HSE06 on r2SCAN geometries gives interstitial Cr at the Frank partial of vacancy type in Si (Fd-3m) (Burgers vector 1/3⟨111⟩, line along ⟨110⟩, fault plane (111), core structure: 5/7 ring, with every atom fourfold, one defect per 15.4 Å of line) (remark: the same calculation in r2SCAN missed its lab check) a defect–dislocation interaction energy, attraction counted as positive, Fermi energy 0.17 eV above the valence band edge of 0.49 eV and a defect–dislocation interaction energy, attraction counted as positive, Fermi energy 0.92 eV above the valence band edge of 0.76 eV.